{"formula": "wurtzite GaN", "sg": "P63mc", "case": "In on Ga's site next to Li on Ga's site, charge -1, spin 1/2, about Cs symmetry, nucleus: Ga with 4 N at 1.93 to 1.96 Å, 1.94 Å from the atom with the most spin, mean of 2 alike", "xc": "HSE06", "remark": "the isotropic part lacks core polarization", "⁶⁹Ga principal hyperfine coupling constant (smallest in magnitude) [MHz]": -92.0, "⁶⁹Ga A-tensor eigenvalue of intermediate magnitude [MHz]": -92.4, "gallium-69 hyperfine parameter along the principal axis of strongest coupling [MHz]": -93.9}